Calculations on BaLi2SiTe4 (space group I-42m) (temperature: 300, bands: hse06, doping: 19) with Boltzmann transport with scattering in proportion to the density of states (r2SCAN's bands fitted to HSE06's, with spin-orbit coupling) yield a thermopower at n = 10¹⁹ cm⁻³ and T = 300 K with a scattering rate proportional to the density of states of -129 uV/K and a p-type Seebeck coefficient S (10¹⁹ cm⁻³, 300 K, DOS-proportional scattering) of 175 uV/K.